First-principles data

r2SCAN+rVV10 run on ordered BiSbSe₁.₅Te₁.₅ (space group No. 8), nanosheet, 1 layer (remark: doubtful) finished: EA = 4.74 eV
DFT (LDA) run on WGeSi(100) slab (space group No. 107), 4.9 Å film finished: E_vac − E_F = 5.04 eV
DFT-PBEsol run on ordered LiTa₀.₅Nb₀.₅O₃ (space group No. 146), neutral niobium on the lithium site (site 2 of 2), 40-atom cell, from the pure elements finished: ΔE_f = 2.79 eV
DFT-PBEsol run on theta-Al₂O₃(110) slab, 5.7 Å film finished: IP = 7.30 eV
rSCAN run on LiAgF₂(100) slab (space group No. 31), 4.7 Å film finished: EA = 4.04 eV
DFT-PBE run on alpha-NaCoO₂(112̄0) slab, 8.8 Å film finished: E_vac − E_F = 3.34 eV
DFT-PBEsol run on ThSb₂, (100) slab, about 9 Å thick finished: computed bandgap energy = 0.00 eV
DFT-PBEsol run on SrPd₂Ge₂(100) slab (space group No. 139), 8.7 Å film finished: E_vac − E_F = 3.90 eV